First-principles data

B$_6$Cr$_2$Th (Immm), holes in the valence band / HSE06+SOC / (S²σ/τ)_max at room temperature 0.59 ×10¹⁰ W/(m K² s) / (S²σ/τ)_max at T = 600 K 2.9 ×10¹⁰ W/(m K² s) / (S²σ/τ)_max at T = 900 K 4.9 ×10¹⁰ W/(m K² s)
GaAl2N3 (Cc) / r2SCAN (remark: signs depend on the cell's orientation) / NLO coefficient d33 -1.90 pm/V / NLO coefficient d12 -1.37 pm/V / NLO coefficient d11 1.36 pm/V / NLO coefficient d32 0.98 pm/V / NLO coefficient d31 0.96 pm/V / NLO coefficient d13 0.03 pm/V
AsRb (P2$_1$2$_1$2$_1$) / r2SCAN+rVV10 / rms vibrational amplitude of rubidium along a single axis at T = 298 K 0.177 Å / rms vibrational amplitude of arsenic along a single axis at T = 298 K 0.141 Å
Ir$_2$NiPd (R-3m) / r2SCAN / EFG V$_{zz}$ (Ni) 0.20 ×10²¹ V/m² / size of the Ni NMR quadrupolar coupling C$_Q$ 0.772 MHz / position of the highest-frequency peak in the nickel NQR spectrum 0.386 MHz / EFG V$_{zz}$ (Ir) 5.42 ×10²¹ V/m² / quadrupole asymmetry parameter for iridium 0.00
Ag$_2$CaF$_8$ (I422) / r2SCAN / rms vibrational amplitude of silver along a single axis at T = 0 K 0.040 Å / rms vibrational amplitude of calcium along a single axis at T = 0 K 0.050 Å / rms vibrational amplitude of fluorine along a single axis at T = 0 K 0.069 Å
CoNi2 (C2/m) / r2SCAN+SOC / m$_L$(Co) with the spin axis along [1 0 −0.60] 0.079 μ_B / m$_L$(Co) with the spin axis along [0.37 0 1] 0.077 μ_B
HgTe$_4$Zn$_3$ (Pmn2$_1$) / r2SCAN+rVV10 and r2SCAN / polaron-renormalized hole effective mass 0.53 m_e
As$_2$BaCrO$_8$ (C2/m) / r2SCAN+SOC / magnetocrystalline anisotropy constant 0.088 MJ/m³ / magnetic anisotropy energy (MAE) 0.094 meV per magnetic atom
Bi$_3$Li$_3$NpS$_8$ (R-3m) / r2SCAN / formation energy from the elements -1.05 eV/atom
α-GaN, Sn substitutional on Ga (SnGa) / HSE06 (remark: further charges may be stable) / (0/+) defect level above the top of the valence band 3.17 eV
Ba$_2$Si (Pnma), electrons in the conduction band / r2SCAN+SOC (remark: The undoped crystal's own electrons and holes change the coefficient by 10 μV/K or more up to 10¹⁸ per cm³ at 300 K, up to 10¹⁹ at 600 K and up to 10²⁰ at 900 K, and the second set's often at heavier doping and lower temperature too. Those values hang on the gap, and on giving electrons and holes the same relaxation time. r2SCAN usually makes a gap too narrow. HSE06 gives these bands a gap of 0.32 eV) / maximum power factor divided by relaxation time at 900 K with a Seebeck coefficient magnitude of at least 100 μV/K 16 ×10¹⁰ W/(m K² s)
CuNbO$_3$ (C2/m), Ti substitutional on Nb (TiNb), Wyckoff site 4h, x = 0, y = 0.2, z = 0.5, growth conditions giving the lowest defect formation energy / r2SCAN with HSE06 band edges (remark: further charges may be stable) / ΔH$_f$ (E$_F$ = E$_{VBM}$ + E$_g$/2) 0.00 eV
B$_2$GaNi$_8$ (C2/m) / r2SCAN / single-crystal elastic constant C66 21.1 GPa / single-crystal elastic constant C15 -17.3 GPa / single-crystal elastic constant C25 -3.4 GPa / single-crystal elastic constant C35 -7.1 GPa
AlNi$_2$Pt (I-4m2) / r2SCAN+SOC / magnetocrystalline anisotropy constant 2.56 MJ/m³ / magnetic anisotropy energy (MAE) 0.40 meV per magnetic atom / magnetocrystalline anisotropy field μ₀H_A 28 T / magnetic hardness parameter κ 7.74 / upper limit of the energy product 11 kJ/m³
R3c BiFeO3(11-20) on P-43m Cu3NbS4(110) / r2SCAN+rVV10 / interfacial work of separation 0.75 J m⁻² / interfacial dipole -2.67 eV
NiPtRhRu (I-4m2) / r2SCAN+SOC / magnetocrystalline anisotropy constant 0.17 MJ/m³ / magnetic anisotropy energy (MAE) 0.055 meV per magnetic atom
Ca5MgTe6 (C2/m), Mn on Mg's site, in the growth that favours it most / r2SCAN+rVV10 with HSE06 band edges / formation energy in the +2 charge state with the Fermi level at the valence band maximum 0.69 eV / formation energy in the +1 charge state with the Fermi level at the valence band maximum 0.27 eV / formation energy in the 0 charge state with the Fermi level at the valence band maximum 0.20 eV
HfIrPt2 (P4/mmm) / r2SCAN / EFG V$_{zz}$ (Hf) 3.63 ×10²¹ V/m² / size of the Hf NMR quadrupolar coupling C$_Q$ 296 MHz / position of the highest-frequency peak in the hafnium NQR spectrum 63.4 MHz / EFG V$_{zz}$ (Ir) -5.26 ×10²¹ V/m² / quadrupole asymmetry parameter for iridium 0.00
Bi2Mo3O12 (P21/c), Mn on Mo's site, site 4e at 0.26 0.13 0.8, in the growth that favours it most / r2SCAN with HSE06 band edges / ΔH$_f$ (E$_F$ = E$_{VBM}$ + E$_g$/2) 2.21 eV
Au$_4$Cu$_4$Ga (I4/mmm), 197Au Mössbauer spectroscopy / r2SCAN / quadrupole splitting (QS) at the Au site 0.75 mm/s / EFG V$_{zz}$ (Au) 7.04 ×10²¹ V/m² / quadrupole asymmetry parameter for gold 0.11
NbMnSi (Pnma) / r2SCAN+SOC / Nb orbital moment for magnetization along the b axis -0.012 μ_B / Mn orbital moment for magnetization along the b axis 0.033 μ_B / orbital magnetic moment of niobium with spins along the a axis -0.010 μ_B / orbital magnetic moment of manganese with spins along the a axis 0.032 μ_B
La$_4$NiPt (P2$_1$/m) / r2SCAN / energy above the convex hull 36 meV per atom / cohesive energy of the solid 4.88 eV/atom / N(E$_F$) 0.89 per eV per atom / unrenormalized Sommerfeld coefficient γ$_0$ 12.54 mJ/(mol K²) / theoretical density 7.61 g/cm³ / ΔE$_f$ with SOC -0.524 eV/atom
AsBiCrO$_6$ (C2) / r2SCAN+SOC / m$_L$(Cr) with the spin axis along [0.71 0.26 1] -0.035 μ_B / m$_L$(Cr) with the spin axis along [−0.30 1 −0.57] -0.031 μ_B
CoNNi$_2$Pt (P4/mmm) / r2SCAN+SOC / μ$_{orb}$ of Pt (spins ∥ [110]) 0.120 μ_B / μ$_{orb}$ of N (spins ∥ [110]) 0.005 μ_B